{"formula": "Cl4CsHTl2", "sg": "Fmm2", "xc": "r2SCAN+rVV10", "effective hole mass parallel to a [m₀]": 0.30, "hole mass parallel to the c-axis [m₀]": 0.67, "effective mass of holes in the b direction [m₀]": 2.4}
{"formula": "LaPt2Zn9", "sg": "I41/amd", "xc": "r²SCAN", "Pt–Zn nearest-neighbor distance [Å]": 2.59, "La–Zn nearest-neighbor distance [Å]": 3.31}
{"formula": "AuBaBiTe3", "sg": "P21/m", "xc": "r2SCAN+rVV10", "main component V_zz of the EFG tensor at Ba [×10²¹ V/m²]": 3.15, "EFG asymmetry (Ba)": 0.78, "modulus of the barium nuclear quadrupole coupling e²Qq/h [MHz]": 18.0, "frequency of the uppermost Ba NQR line [MHz]": 9.86, "main component V_zz of the EFG tensor at Bi [×10²¹ V/m²]": -12.9, "EFG asymmetry (Bi)": 0.09}
{"formula": "CuMg6Pd5", "sg": "Immm", "xc": "r²SCAN", "average net Bader charge per Mg atom [e]": 1.58, "average net Bader charge per Pd atom [e]": -1.68, "average net Bader charge per Cu atom [e]": -1.09}